Simulation summary

Ruddlesden–Popper Sr₃Ti₂O₇ [I4/mmm], tantalum substitutional on titanium, site fraction 1/4; DFT-PBEsol; lattice constant a 3.931 Å; unit-cell parameter c 20.32 Å; average distance from the dopant site to its 6 nearest neighbors 1.979 Å; relative variation of the volume per atom 2.419 %